[LDA] scandium indium aluminum oxide (Sc2InAlO6) (R3), neutral native Sc interstitial, vs. pure elements, 40 atoms/cell (remark: doubtful: it includes the strain energy of another functional's geometry): ΔE_f = 0.6 eV
[GGA-PBE] Mg17La2 intermetallic (P63/mmc), neutral missing La atom (18-fold site), La-rich limit, 38-atom supercell: ΔE_f = 2.4 eV